DFT results

third intermediate in the aqueous cleavage of the Ge-N bond of GeF3-NHGe(OH)3 (a cluster model of the oxidised surface of a nitride of Ge) by water, 3 further explicit waters, in pure water, associative path; at this point: adduct / B3LYP-D4/C-PCM / Ge(central)–N(leaving) bond length 1.944 Å / new Ge–O bond length 1.785 Å / new bond–leaving group bond angle 120 deg
fourth transition state in the aqueous cleavage of the Ge-N bond of GeF3-NHGe(OH)3 (a cluster model of the oxidised surface of a nitride of Ge) by H2O2 (keeping its O-O bond), 3 further explicit waters, etchant at 1 mol/L, associative path; at this point: Ge-O forms and H transfer / B3LYP-D4/C-PCM / Ge(central)–N(leaving) bond length 1.958 Å / magnitude of the imaginary frequency ν‡ 39 cm-1 / r(Ge–O, forming) 2.930 Å / angle between the forming bond and the leaving-group bond 64 deg